Simulation summary

r2SCAN+rVV10 on rescaled rev-vdW-DF2 geometries run on P in place of one Ru atom in the top plane of the Ru(10-10) surface (remark: the same calculation in rev-vdW-DF2 missed its lab check on pure metals) finished: E_subst for P replacing Ru, with μ(P) = E(PH3, gas) − (3/2)E(H2, gas) and μ(Ru) = E(solid Ru) per atom = -2.34 eV, seg. energy (ref. like site at depth 4.6 Å, negative favors this site) = -2.80 eV
r2SCAN+rVV10 on rescaled rev-vdW-DF2 geometries run on molybdenum substituted for one ruthenium atom 4.2 Å beneath the CsCl-type RuSi(110) surface terminated by both ruthenium and silicon (remark: the same calculation in rev-vdW-DF2 missed its lab check on pure metals) finished: Mo_Ru defect formation energy with chemical potentials from solid Mo and solid Ru = 1.28 eV
r2SCAN+rVV10 on rescaled rev-vdW-DF2 geometries run on Si in place of one Ti atom 1.3 Å below the Al-terminated Al3Ti(110) surface, Si relaxes off the site (remark: the same calculation in rev-vdW-DF2 missed its lab check on pure metals) finished: Si_Ti defect formation energy with chemical potentials from solid Si and solid Ti = 2.62 eV, seg. energy (ref. like site at depth 4.0 Å, negative favors this site) = 0.26 eV
BEEF-vdW on rescaled rev-vdW-DF2 geometries run on Al/Ru-terminated RuAl(110) with one Ru atom in the outermost plane replaced by O, O moves off-site on relaxation (remark: the same calculation in rev-vdW-DF2 missed its lab check on pure metals; metastable, as the impurity lies lower away from the site) finished: O-for-Ru substitutional energy with μ(O) = E(H2O, gas) − E(H2, gas) and μ(Ru) = E(solid Ru) per atom = 0.10 eV, seg. energy (ref. like site at depth 4.2 Å, negative favors this site) = -2.55 eV
BEEF-vdW on rescaled rev-vdW-DF2 geometries run on substitutional aluminum impurity on a host site 0.7 Å below the stepped (211) face of rhodium (remark: the same calculation in rev-vdW-DF2 missed its lab check on pure metals) finished: Al_Rh defect formation energy with chemical potentials from solid Al and solid Rh = -2.20 eV, seg. energy (ref. like site at depth 4.5 Å, negative favors this site) = -0.49 eV
BEEF-vdW on rescaled rev-vdW-DF2 geometries run on Si/Ti-terminated (210) face of TiSi with one arsenic atom substituted at a top-layer silicon site, axes b < c < a (remark: the same calculation in rev-vdW-DF2 missed its lab check on pure metals) finished: E_subst for As replacing Si, with μ(As) = E(AsH3, gas) − (3/2)E(H2, gas) and μ(Si) = E(solid Si) per atom = -1.66 eV, seg. energy (ref. like site at depth 5.0 Å, negative favors this site) = -1.35 eV
rev-vdW-DF2 run on Ti in place of one Si atom 2.7 Å below the Si-terminated hexagonal MoSi2(10-11) surface (remark: this method missed its lab check on pure metals) finished: Ti_Si defect formation energy with chemical potentials from solid Ti and solid Si = 0.17 eV, seg. energy (ref. like site at depth 4.5 Å, negative favors this site) = -0.32 eV
RPBE on rescaled rev-vdW-DF2 geometries run on one Sb atom filling a single Sc vacancy 0.2 Å beneath the Al/Sc-terminated (111) facet of Al3Sc, Sb moves off-site on relaxation (remark: the same calculation in rev-vdW-DF2 missed its lab check on pure metals) finished: E_subst for Sb replacing Sc, with μ(Sb) = E(SbH3, gas) − (3/2)E(H2, gas) and μ(Sc) = E(solid Sc) per atom = 0.44 eV, seg. energy (ref. like site at depth 4.9 Å, negative favors this site) = -2.11 eV
BEEF-vdW on rescaled rev-vdW-DF2 geometries run on In-doped Pd(111) (one substitutional dopant, site 4.5 Å below the surface) (remark: the same calculation in rev-vdW-DF2 missed its lab check on pure metals) finished: E_subst for In replacing Pd, with μ(In) = E(InH3, gas) − (3/2)E(H2, gas) and μ(Pd) = E(solid Pd) per atom = -4.00 eV
BEEF-vdW on rescaled rev-vdW-DF2 geometries run on Ag-substituted IrSi(011) (Si-terminated, one Si → Ag, site depth 4.5 Å), b < a < c setting (remark: the same calculation in rev-vdW-DF2 missed its lab check on pure metals; a whole plane shifted sideways, so it may depend on the slab's size) finished: Ag_Si defect formation energy with chemical potentials from solid Ag and solid Si = 3.69 eV
r2SCAN+rVV10 on rescaled rev-vdW-DF2 geometries run on I-doped Al(111) (one substitutional dopant, site 4.7 Å below the surface) (remark: the same calculation in rev-vdW-DF2 missed its lab check on pure metals) finished: E_sub (I from HI(g) − ½H2(g), Al to Al(s)) = 2.99 eV
rev-vdW-DF2 run on one I atom filling a single Si vacancy 4.4 Å beneath the Co/Si-terminated (100) facet of CoSi (remark: this method missed its lab check on pure metals; the clean slab may be magnetic) finished: E_sub (I from HI(g) − ½H2(g), Si to Si(s)) = 5.24 eV